Formula, Symmetry, Case, Method, Remark, Result
RuV11 (001) surface, Immm, 6.2 Å thick layer, r²SCAN+SOC, -, work function 4.88 eV
Mo2S3Te, P-3m1, "bromine-for-tellurium substitution (BrTe), 1 out of 6", PET-MAD-S 1.6+D3(BJ) (machine-learned potential), -, substitution energy -0.02 eV
AgBaZn2 (11-20) surface, R3m, 6.7 Å thick layer, r2SCAN, -, work function 2.34 eV
K3SeTaTe3, R3m, "neutral antisite tantalum on the tellurium sublattice (TaTe), supercell of 32 atoms", r2SCAN, -, net spin moment of the cell 3 μB; largest spin moment on one atom 1.303 μB
H3HgP, P21/m, "2D sheet, thickness of 3 layers", rVV10, -, share of 589 nm light that the free film absorbs 0.004 %; share of 193 nm light that the free film absorbs 13.95 %
Ru4VZr5 (110) surface, P4/mmm, 9.1 Å thick layer, HSE06, doubtful: it includes the strain energy of another functional's geometry, surface energy 1.96 J/m²
CdHg4S5, Cm, -, Stillinger-Weber (force field), -, volume 25.1 Å³ per atom
Cd2Mg3O8Zn3, Pm, "aluminum-for-zinc substitution (AlZn) (site 3 of 3), 1 out of 6", r2SCAN, -, lattice constant a 5.697 Å; lattice constant b 3.305 Å; lattice constant c 10.82 Å; mean distance from the doped site to its 4 nearest neighbours 1.809 Å; change in volume per atom -0.861 %